First-principles data

Cu (space group Fm-3m), V on Cu's site at the top of the slip by 1/2[1-10] on (110) by DFT-r2SCAN (remark: not checked against measurements) → segregation energy (on the site nearest the fault plane, negative if bound) 0.053 eV, segregation energy (on the lowest site near the fault, negative if bound) -0.046 eV
gas-phase NbCl5 + AlI3 ligand-exchange product complex before dissociation into NbCl4I and AlClI2, singlet state by PW6B95-D3(BJ)//ωB97X-D3(BJ) (remark: not checked against measurements) → enthalpy at 298 K relative to the separated reactants -103.7 kJ/mol
clean (110) surface of tungsten, F atom (bonded to Mo; one of 3 alike) of intact adsorbed MoF6, adsorbed at a surface density of 0.88 × 10¹⁴ per cm² by r²SCAN ΔSCF on r²SCAN+rVV10 geometries (remark: its lab check passed, but had no case like this; partly dissociated, with a bond stretched by over 18%; at best metastable, as a reacted form is lower) → core-level F 1s binding energy (from the Fermi level, calibrated to one measured line) 683.18 eV
gas-phase dissociation TaO(OMe)3⁺ → Ta(OMe)3 + O⁺ by ωB97M-V//ωB97X-D3(BJ) (remark: not checked against measurements) → dissociation energy at 0 K 12.24 eV
gas-phase reaction MgCp(nPr) → MgCp + nPr by PBE0-D3(BJ) (remark: not checked against measurements) → bond dissociation enthalpy at 298 K 231.5 kJ/mol, reaction entropy at 298 K and 1 bar 157 J/(mol K)
gas-phase reaction BBr3 + HF → BFBr2 + HBr by transition-state theory on ωB97M(2)//PBE0-D3(BJ) (remark: not checked against measurements; the barrier from the reactants' complex may be much higher) → log10 of the rate per molecule in s⁻¹ under 100 Pa of the co-reactant (200 °C) -3.7, log10 of the rate per molecule in s⁻¹ under 100 Pa of the co-reactant (300 °C) -2.5, log10 of the rate per molecule in s⁻¹ under 100 Pa of the co-reactant (400 °C) -1.6
non-crystalline InGaZnO4 formed by cooling at 3 kelvin per picosecond, Zn atom (bonded to 4 O; 3.07 Å from the defect) at interstitial H (charge -1; as a hydroxyl; nearest metals Ga at 2.4 Å, In at 2.6 Å, Ga at 2.7 Å, Ga at 2.9 Å and Zn at 3.1 Å) by DFT-r2SCAN (remark: not checked against measurements; a learned potential made the glass; metals trap two of the electrons, and in HSE06 such forms are almost never as stable as charge +1; without the cell's charged background, about 0.2 eV higher per unit of positive charge; with the core hole its sign may differ) → initial-state Zn 1s binding-energy shift (relative to its element's mean in the defect-free film) -0.05 eV, initial-state Zn 1s binding-energy shift (relative to the same atom without the defect) -0.33 eV
oxygen vacancy (V_O) close to the interface between amorphous SiO2 and amorphous InGaZnO4 (model 2), 5.4 Å into the amorphous SiO2 from interface 1, total charge +1, reaction: Si-H-Si → Si-Si + H on a nearby anion by DFT-r2SCAN (remark: one path at one site in one model; the products have a lower arrangement; only H's modes are counted; not checked against measurements) → zero-point correction to the forward barrier (with hydrogen) -0.086 eV, zero-point correction to the forward barrier (with deuterium) -0.061 eV, zero-point correction to the reverse barrier (with hydrogen) -0.164 eV, zero-point correction to the reverse barrier (with deuterium) -0.116 eV, zero-point correction to the reaction energy (with hydrogen) 0.077 eV, zero-point correction to the reaction energy (with deuterium) 0.055 eV